amorphous In-Zn oxide (In:Zn = 1:5), Zn atom (bonded to 5 O at 1.99 to 2.21 Å), defect-free, quenched sample 5 / HSE06 on r2SCAN geometries (remark: such values missed their lab check; a learned potential made the glass) / C_Q(⁶⁷Zn) 13.6 MHz
a-GaZnO (Ga:Zn = 1:1), Zn atom (bonded to 4 O at 1.96 to 2.01 Å), no defects, quench #7 / HSE06 on r2SCAN geometries (remark: such values missed their lab check; a learned potential made the glass) / C_Q(⁶⁷Zn) -7.9 MHz